Simulation summary

Task: estimate the r²SCAN result for Ti diffusion along the Σ7 (21-30)[0001] symmetric tilt grain boundary in hcp Ru (remark: this method missed its lab check).
Answer: E_seg relative to the most stable bulk Ru site (negative = bound) -0.97 eV